Computed values

1. a shorted capacitor of polar (Pca21) HfO2 (111) between Ru(0001) electrodes, 6 cation planes thick, hcp Ru strained to fit the film, abrupt single-domain model, polarization counted from cubic fluorite, with 1/2 O added and 1/2 H added for each outermost cation at its top interface: TASK on r²SCAN+rVV10 geometries (remark: not checked against measurements; such voltages were far off in lab checks, mostly with the wrong sign) built-in voltage Vbi (top minus bottom electron barrier, D = 0) 0.27 V
2. polar Pca2_1 Hf0.5Zr0.5O2(111) slab between the (0001) faces of two ruthenium electrodes shorted together, 6 cation planes thick, ordered alloy, hcp Ru strained to fit the film, abrupt single-domain model, polarization counted from cubic fluorite, with Zn in place of all the outermost cations and 1 O removed for each outermost cation at its top interface: r²SCAN+rVV10 (remark: not checked against measurements; such voltages were far off in lab checks, mostly with the wrong sign) built-in voltage Vbi (top minus bottom electron barrier, D = 0) 0.91 V
3. Pca2_1 Hf0.5Zr0.5O2(111) ferroelectric capacitor with Rh(111) electrodes under short-circuit boundary conditions, 6 cation planes thick, ordered alloy, fcc Rh strained to fit the film, abrupt single-domain model, polarization counted from cubic fluorite, with 1/2 H added for each outermost cation at its top interface: LDA on r²SCAN+rVV10 geometries (remark: not checked against measurements; such voltages were far off in lab checks, mostly with the wrong sign) built-in voltage Vbi (top minus bottom electron barrier, D = 0) 0.03 V
4. polar Pca2_1 ZrO2(001) slab between the (110) faces of two tungsten electrodes shorted together, 8 cation planes thick, bcc W strained to fit the film, abrupt single-domain model, polarization counted from cubic fluorite, with 1 O removed for each outermost cation at its top interface: RPBE on r²SCAN+rVV10 geometries (remark: not checked against measurements; such voltages were far off in lab checks, mostly with the wrong sign) built-in voltage Vbi (top minus bottom electron barrier, D = 0) -0.72 V
5. Mo(110)/wz-Al0.67Sc0.33N(0001)/Mo(110) heterostructure under short-circuit conditions, 8 cation planes thick, ordered alloy with zigzag chains of the rarer cation, bcc Mo strained to fit the film, single domain, with Y in place of all the outermost cations at its top interface: r²SCAN+rVV10 (remark: not checked against measurements; an interface reacted; carriers spilled into the film in r2SCAN+rVV10, so barriers and fields reflect a pinned band edge, not the interface; such voltages were far off in lab checks, mostly with the wrong sign) built-in voltage Vbi (top minus bottom electron barrier, D = 0) -0.59 V
6. polar Pca2_1 HfO2(001) slab between the (110) faces of two molybdenum electrodes shorted together, 8 cation planes thick, bcc Mo strained to fit the film, abrupt single-domain model, polarization counted from cubic fluorite, with 1 O added for each outermost cation at its top interface: LDA on r²SCAN+rVV10 geometries (remark: not checked against measurements; such voltages were far off in lab checks, mostly with the wrong sign) built-in voltage Vbi (top minus bottom electron barrier, D = 0) 0.00 V
7. a shorted capacitor of polar (Pca21) Hf0.5Zr0.5O2 (001) between W(110) electrodes, 8 cation planes thick, ordered alloy, bcc W strained to fit the film, single domain, polarization counted from cubic fluorite, with Ga in place of all the outermost cations and 1/2 O removed for each outermost cation at its top interface: RPBE on r²SCAN+rVV10 geometries (remark: not checked against measurements; an interface reacted; such voltages were far off in lab checks, mostly with the wrong sign) built-in voltage Vbi (top minus bottom electron barrier, D = 0) 0.61 V
8. capacitor stack at 0 V (film: wurtzite AlN (0001), both electrodes: Ru (0001)), 8 cation planes thick, hcp Ru strained to fit the film, abrupt single-domain model, with 1/3 N removed for each outermost cation at its top interface: LDA on r²SCAN+rVV10 geometries (remark: not checked against measurements; a band edge may be pinned at the Fermi level; such voltages were far off in lab checks, mostly with the wrong sign) built-in voltage Vbi (top minus bottom electron barrier, D = 0) -1.58 V